Computed values

GGA-PBEsol predicts that TlHgInBr5Cl (P1) (remark: doubtful: the cell and its end members may not have kept one structure) has a formation energy referenced to the P312 phases of TlHgInCl6 and TlHgInBr6 of -0.673 meV per atom.